rhombohedral YOF, Y-site Cd (Cd_Y); r2SCAN; net atomic charge of Cd from Bader analysis, defect charge state +1 1.43 e; net atomic charge of Cd from Bader analysis, defect charge state 0 1.42 e; net atomic charge of Cd from Bader analysis, defect charge state -1 1.38 e; net atomic charge of Cd from Bader analysis, defect charge state -3 0.18 e; net atomic charge of Cd from Bader analysis, defect charge state -4 -0.09 e